| Formula | System | Functional | Remark | log10(k∞/cm³ molecule⁻¹ s⁻¹) at 100 °C | log10(k∞/cm³ molecule⁻¹ s⁻¹) at 200 °C | log10(k∞/cm³ molecule⁻¹ s⁻¹) at 300 °C | log10(k∞/cm³ molecule⁻¹ s⁻¹) at 400 °C |
|---|---|---|---|---|---|---|---|
| gas-phase ligand exchange Rh(Me-amd)(CO)2 + AlCl3 → RhCl(CO)2 + Al(Me-amd)Cl2 | Me-amd: N,N'-dimethylacetamidinate | transition-state theory with Eckart tunneling on r2SCAN-D4//ωB97X-D3(BJ) | not checked against measurements; in ωB97M-V at 300 °C it's limited by collisions, so only an upper bound; overstated, as the saddle lies below the reactants; the pair may be trapped as a complex | -9.6 | -9.6 | -9.5 | -9.6 |